{"formula": "adsorbed Pd monomer at a type-B step (triangular microfacet) on Ir(111)", "xc": "r2SCAN+rVV10", "remark": "this method missed its lab check on barriers", "hop barrier for an adatom attached at the step's foot, moving along the step [eV]": 0.652}
{"formula": "the reaction Rh(hfac)(CO)2* → Rh(hfac)(CO)* + CO* on Rh(211) precovered with 5.6 Al per nm²", "case": "1.78 nm² cell, hfac: hexafluoroacetylacetonate", "xc": "r2SCAN+rVV10//rev-vdW-DF2", "remark": "the same calculation in rev-vdW-DF2 missed its lab check on clean surfaces' barriers; it may split as it lands; the slab's lower magnetic state isn't used", "ETS − EIS, with the adsorbed reactant as initial state [eV]": 0.23}
{"formula": "Si(001)(2×1)-Cl", "case": "band of the Ge-Si stretch of Si bonded to three Cl and Ge (mixed with the symmetric Si-Cl stretch of Cl bonded to Si; skeletal bend at Si bonded to three Cl and Ge; one mode per cell) at the reacting site after the step SiCl2(g) + Cl* → SiCl3* (at a surface Ge atom next to Ge), 2.4 nm² cell", "xc": "DFT-PBEsol", "remark": "not checked against measurements; the product may have lower forms", "infrared band strength per cell for out-of-plane polarisation [km/mol]": 0.4}
{"formula": "bare TiN (100) substrate", "case": "surface Ti atom (bonded to 5 N, and to C of the adsorbate; 0.1 Å above the adsorbate-free surface's top heavy atom) beside intact adsorbed CH3, coverage 0.86 per nm²", "xc": "r2SCAN ΔSCF on r2SCAN+rVV10 geometries", "remark": "its lab check passed, but had no case like this; its calibration, in a metal, may not carry over", "Ti 2p3/2 binding energy (referenced to the Fermi level, calibrated to one measured line) [eV]": 455.14}
{"formula": "a-In–Ga–Zn–O with cation ratio In:Ga:Zn = 5:1:6", "case": "O atom (bonded to 1 In, 1 Ga and 2 Zn; to 1 Ga and 2 Zn without the defect; 2.94 Å from the defect) at interstitial H (charge -1; as H on metal; nearest metals Zn at 1.6 Å, In at 2.0 Å, Zn at 2.4 Å, Zn at 2.6 Å and Zn at 3.2 Å)", "xc": "DFT-r2SCAN", "remark": "such values missed their lab check; a learned potential made the glass; usually not the lowest form at this charge; includes a lasting rearrangement of the glass", "electric quadrupole coupling constant C_Q of the O-17 nucleus [MHz]": 2.23, "electric field gradient asymmetry parameter": 0.34}
{"formula": "OH-terminated α-cristobalite SiO2(101) with 4.9 single Si-OH groups per nm²", "case": "band of the antisymmetric C-H stretch of CH3 bonded to Si (6 modes per cell) at the reacting site before the step O-SiMe3* + MgCp2 → O-Mg(C5H5)* + Si(C5H5)Me3 (earlier: SiMe3(NMe2) binds at O-H and loses NMe2 as HNMe2), 1.6 nm² cell", "xc": "DFT-PBEsol", "average length of the stretching bonds [angstrom]": 1.104}
{"formula": "gallium zinc oxide (amorphous, 1 Ga per 1 Zn)", "case": "O atom (bonded to 1 Ga and 3 Zn; 3.74 Å from the defect) at interstitial H (charge -1; as a hydroxyl; nearest metals Zn at 2.4 Å, Zn at 2.5 Å, Ga at 2.6 Å, Ga at 2.7 Å and Zn at 2.7 Å)", "xc": "HSE06 on r2SCAN geometries", "remark": "such values missed their lab check; a learned potential made the glass; metals trap two of the electrons; includes a lasting rearrangement of the glass; the sign means little, as η is near 1", "electric quadrupole coupling constant C_Q of the O-17 nucleus [MHz]": 2.60}
{"formula": "diamond(111), with one H on each top C atom, after replacing 4.6 H per nm² by Cl", "case": "0.88 nm² cell", "xc": "r2SCAN+rVV10", "remark": "this method missed its lab check on level shifts", "change in vacuum level on surface modification, aligned to the potential in the slab interior [eV]": 1.54}
{"formula": "baddeleyite (zirconium dioxide)", "case": "substitutional Pt on the Zr site, net spin 1 μB at charge +1 and 0 μB at charge 0", "xc": "HISS", "remark": "the carrier changes its orbital on the way; the host also self-traps holes; such barriers missed their lab check, and real ones can be far lower", "non-radiative hole-capture barrier by Marcus theory, starting from charge state 0 [eV]": 0.01}
{"formula": "Al replacing Ga near the interface of an amorphous Al2O3 layer on amorphous InGaZnO4", "case": "0.3 Å into the amorphous InGaZnO4 from interface 2, at a site bonded to 5 O", "xc": "TASK", "remark": "one site in one model; a metastable level in HSE06; the glass itself may hold the carrier; the same calculation in HSE06 missed its lab check", "ε(+1/0) − E_VBM, a-InGaZnO4 [eV]": 0.29}
{"formula": "bare Ru(0001)", "case": "band of the symmetric Ru-N stretch of N bonded to two C and two Ru (mixed with the motion of the slab's own bonds; one mode per cell) at the reacting site before the step NMe2* → NMe* + CH3* (earlier: NMe2 is adsorbed alone), 1.0 nm² cell", "xc": "rev-vdW-DF2", "average length of the stretching bonds [angstrom]": 2.142}
{"formula": "4H-SiC", "sg": "P63mc", "case": "Ir on Si's site, 4H polytype, charge -1, spin 1, on the hexagonal site of Si, about Cs symmetry, nucleus: Si with 4 C at 1.85 to 1.90 Å, 3.08 Å from the atom with the most spin, mean of 2 alike", "xc": "PBEsol on HSE06 geometries", "remark": "the ground state is unsure; the isotropic part lacks core polarization", "²⁹Si isotropic hyperfine coupling constant [MHz]": -11.4, "axial spin-dipolar term b of the ²⁹Si A-tensor (A∥ = a_iso + 2b) [MHz]": -0.38}